Calculated properties

Within HSE06 hybrid DFT, a (100)-oriented tetragonal LiRbSe surface in #129 (t_film = 11.4 Å) is found to have a calculated smallest direct gap of 2.964 eV.
SrNiTeO6 in P312 was studied in r2SCAN meta-GGA, where its calculated smallest direct gap equals 1.719 eV.
a (101̄1)-oriented rhombohedral BiLaO₃ surface in #148 (t_film = 10.2 Å) was studied in HSE06 hybrid DFT, where its calculated smallest direct gap equals 4.069 eV.
Within HSE06 hybrid DFT, a (100)-oriented monoclinic Pd₂SeS₃ surface in #4 (t_film = 5.8 Å) is found to have a calculated smallest direct gap of 1.951 eV.